NiCo2Pt in P4/mmm, lattice fixed to that of FeCo2Ni by PBE → nearest-neighbor distance averaged over all atoms 2.493 Å, mean distance between the platinum site and the 12 closest atoms 2.503 Å
CuAgSe in Cmcm, [001], [100] shear strain component = +1.8% by r2SCAN → nearest-neighbor distance averaged over all atoms 2.440 Å, shortest Se–neighbor distance in the first coordination shell 2.380 Å, maximum distance from Se to its first-shell neighbors 2.559 Å
TiPO3, sheet by PBEsol → nearest-neighbor distance averaged over all atoms 1.678 Å, height difference Δz between the highest and lowest atoms 2.788 Å, cell parameter a 4.859 Å, average distance from the O site to its first coordination shell 1.553 Å
ordered SnReS3.5Se0.5 in P3m1, ε_biax = +2% in the (0001) plane, all other strains zero by PBE+D3(BJ) → nearest-neighbor distance averaged over all atoms 2.528 Å, shortest Se–neighbor distance in the first coordination shell 2.548 Å, maximum distance from Se to its first-shell neighbors 2.548 Å
ZnSn2Se3 in I4/mmm, lattice fixed to that of Pb2ZnSe3 by rev-vdW-DF2 → nearest-neighbor distance averaged over all atoms 2.639 Å, mean distance between the tin site and the 6 closest atoms 3.052 Å
2H-GaAgO2 in P6_3/mmc, ε_biax = -3.6% in the (0001) plane, all other strains zero by PBE → nearest-neighbor distance averaged over all atoms 2.011 Å, shortest Ag–neighbor distance in the first coordination shell 2.093 Å, maximum distance from Ag to its first-shell neighbors 2.093 Å
PbSiCSn in R3m, [1-100], [0001] shear strain component = +2.25% by r²SCAN+rVV10 → nearest-neighbor distance averaged over all atoms 2.229 Å, shortest C–neighbor distance in the first coordination shell 1.904 Å, maximum distance from C to its first-shell neighbors 1.905 Å
ordered HgGa0.5Al0.5S2 in I-4, lattice fixed to that of Au2GaAlS4 by PBE → nearest-neighbor distance averaged over all atoms 2.315 Å, mean distance between the mercury site and the 4 closest atoms 2.631 Å
WSSe, 2D sheet, lattice fixed to that of SnSSe by PBEsol → nearest-neighbor distance averaged over all atoms 2.524 Å, height difference Δz between the highest and lowest atoms 2.735 Å, mean distance between the tungsten site and the 6 closest atoms 2.549 Å
PbEuSeTe in R3m, ε_biax = +1.5% in the (0001) plane, all other strains zero by PBEsol → nearest-neighbor distance averaged over all atoms 3.106 Å, shortest Te–neighbor distance in the first coordination shell 3.219 Å, maximum distance from Te to its first-shell neighbors 3.257 Å
GaBNP in P-6m2, on the lattice of AlBNP by PBE+D3(BJ) → nearest-neighbor distance averaged over all atoms 1.825 Å, mean distance between the gallium site and the 3 closest atoms 1.825 Å
SnAlAg2 in P-6m2 by PBEsol (remark: doubtful) → nearest-neighbor distance averaged over all atoms 2.708 Å, length of lattice vector c 5.528 Å
delta-CuTi, ε = +3.6% along [100], all other strain components zero by PBEsol → nearest-neighbor distance averaged over all atoms 2.688 Å, shortest Ti–neighbor distance in the first coordination shell 2.688 Å, maximum distance from Ti to its first-shell neighbors 2.785 Å
VSSe in P3m1, on the lattice of SnSSe by PBE+D3(BJ) → nearest-neighbor distance averaged over all atoms 2.506 Å, mean distance between the vanadium site and the 6 closest atoms 2.520 Å
TaGeSi in P4/mmm, lattice fixed to that of WGeSi by PBEsol → nearest-neighbor distance averaged over all atoms 2.635 Å, mean distance between the tantalum site and the 10 closest atoms 2.664 Å
ordered Sc0.75Ga0.25N in P4/mmm, lattice fixed to that of Sc3InN4 by PBEsol → nearest-neighbor distance averaged over all atoms 2.226 Å, mean distance between the gallium site and the 6 closest atoms 2.246 Å